Computed values

Calculations on HfOS (hafnium oxysulfide) (space group P213) with SevenNet-0 (machine-learned potential) yield a formation energy of -2.55 eV atom⁻¹.
With GFN1-xTB (tight binding), we obtain for Si4Ge3C (space group Pm) a density of states within about 0.4 eV of the Fermi energy of 0.225 states/eV per atom and a ΔE_mix vs. Ama2 SiGe and Ama2 SiC of 38.43 meV per atom.